r2SCAN meta-GGA predicts that Fe<sub>4</sub>ZnGaN<sub>2</sub> in P-6m2, no. 187 has a magnetic moment of 0.94 μB per atom.